First-principles data

| compound | symmetry | case | theory | result | lab value |
|---|---|---|---|---|---|
| RuWTi₂ | P4/mmm | Pd_{Ru}, 10% Pd doping | r2SCAN meta-GGA | lattice parameter along the a axis 3.095 Å; cell parameter along the c axis 6.339 Å; average of the 8 shortest interatomic distances from the doping site 2.717 Å; ΔV/V (per-atom volumes) 0.311 % | - |
| RuS | - | freestanding sheet | r2SCAN meta-GGA | lattice parameter along the a axis 3.860 Å; out-of-plane distance between the outermost atoms 2.473 Å | - |
| NbBSe | R-3m | - | r2SCAN+D3(BJ) | lattice parameter along the a axis 3.239 Å; cell parameter along the c axis 29.62 Å; mass per unit volume 6.764 g/cm3; average nearest-neighbor distance ⟨dNN⟩ 2.294 Å; mean layer spacing 9.875 Å | - |
| ordered Sr₀.₂₅Ca₀.₇₅Ag | Pmm2 | Pb_{Ag} (next to 2 Ag, 6 Ca and 1 Sr), 1-in-16 replacement | r2SCAN meta-GGA | lattice parameter along the a axis 4.162 Å; cell parameter along the b axis 4.686 Å; cell parameter along the c axis 11.62 Å; average of the 9 shortest interatomic distances from the doping site 3.214 Å; ΔV/V (per-atom volumes) 1.153 % | - |
| Hf3Ti4N7 | I4mm | Zr substituting for Ti (site 4 of 4), 12.5% Zr | r2SCAN meta-GGA | lattice parameter along the a axis 3.118 Å; cell parameter along the c axis 30.81 Å; average of the 6 shortest interatomic distances from the doping site 2.239 Å; ΔV/V (per-atom volumes) 1.608 % | - |
| SrHI | P4/nmm | - | HSE06+D3 | lattice parameter along the a axis 4.264 Å; cell parameter along the c axis 8.883 Å; mass per unit volume 4.433 g/cm3; average nearest-neighbor distance ⟨dNN⟩ 2.797 Å; mean layer spacing 8.883 Å | a = 4.371, c = 8.45 Å (PbFCl type), density 4.43 g/cm³ (PbClF type, 298 K) |
| ZnHgSSe | Pm | Ga_{Zn} (site 1 of 3), 1-in-6 replacement | r2SCAN meta-GGA | lattice parameter along the a axis 7.112 Å; cell parameter along the b axis 4.073 Å; cell parameter along the c axis 10.20 Å; average of the 4 shortest interatomic distances from the doping site 2.433 Å; ΔV/V (per-atom volumes) 1.653 % | - |
| AlSb | - | - | r2SCAN meta-GGA | lattice parameter along the a axis 6.177 Å | a = 6.136 Å (sphalerite, 298 K) |
| tetragonal Zn₃P₂ | - | Sb_{P} (site 1 of 3), 1-in-16 replacement | r2SCAN meta-GGA | lattice parameter along the a axis 8.086 Å; cell parameter along the c axis 11.40 Å; average of the 4 shortest interatomic distances from the doping site 2.564 Å; ΔV/V (per-atom volumes) 1.941 % | - |
| Bi₂InY | P4/mmm | - | r2SCAN meta-GGA | lattice parameter along the a axis 4.240 Å; cell parameter along the c axis 6.533 Å; mass per unit volume 8.791 g/cm3; average nearest-neighbor distance ⟨dNN⟩ 3.191 Å; shortest interatomic contact 3.116 Å | - |
| Ba2LaHfO6 | C2/m | Nb substituting for Hf, 1 in 4 | r2SCAN meta-GGA | lattice parameter along the a axis 10.62 Å; cell parameter along the b axis 6.135 Å; cell parameter along the c axis 6.211 Å; average of the 6 shortest interatomic distances from the doping site 2.005 Å; ΔV/V (per-atom volumes) -0.675 % | - |
| ordered Sc₀.₅Al₀.₅N | Pm | P_{N} (site 3 of 6), 1-in-12 replacement | r2SCAN meta-GGA | lattice parameter along the a axis 5.344 Å; cell parameter along the b axis 3.141 Å; cell parameter along the c axis 7.557 Å; average of the 6 shortest interatomic distances from the doping site 2.330 Å; ΔV/V (per-atom volumes) 7.282 % | - |
| TaNb₄TiC₆ | P1 | S_{C} (next to 3 Nb, 1 Ta and 2 Ti), 1-in-18 replacement | r2SCAN meta-GGA | lattice parameter along the a axis 3.171 Å; cell parameter along the b axis 6.358 Å; cell parameter along the c axis 7.114 Å; average of the 6 shortest interatomic distances from the doping site 2.448 Å; ΔV/V (per-atom volumes) 2.536 % | - |
| AgPd₃ | Cmmm | Cd_{Pd} (next to 4 Ag and 8 Pd), 1-in-27 replacement | r2SCAN meta-GGA | lattice parameter along the a axis 5.566 Å; cell parameter along the b axis 8.033 Å; cell parameter along the c axis 2.778 Å; average of the 12 shortest interatomic distances from the doping site 2.817 Å; ΔV/V (per-atom volumes) 0.659 % | - |
| Ti2C | R-3m | F substituting for C, 1 in 12 | r2SCAN meta-GGA | lattice parameter along the a axis 3.077 Å; cell parameter along the c axis 14.46 Å; average of the 6 shortest interatomic distances from the doping site 2.223 Å; ΔV/V (per-atom volumes) -0.162 % | - |
| Al₃NiPt₂Zr₂Hf | Amm2 | - | r2SCAN meta-GGA | lattice parameter along the a axis 3.548 Å; cell parameter along the b axis 12.20 Å; cell parameter along the c axis 7.070 Å; mass per unit volume 9.670 g/cm3; average nearest-neighbor distance ⟨dNN⟩ 2.631 Å; mean bond length at the Pt site for 9-fold coordination 2.773 Å | - |